First-principles data

r²SCAN predicts that Zn5In2S8 [P2] has an electronic permittivity by r2SCAN of 5.56.